Calculated properties

SiGe5P8 (Pm) by DFT-PBEsol => average distance from the P site to its 3 nearest neighbors 2.333 Å